Simulation summary

Within r2SCAN+rVV10, Ga$_{2}$MgGeN$_{4}$(103) surface in I$\bar{4}$2m is found to have a surface energy σ of 2.54 J m-2.

NbO$_{2}$I(100) surface in Pnma was studied in r2SCAN+D4, where its surface energy σ equals 0.10 J m-2.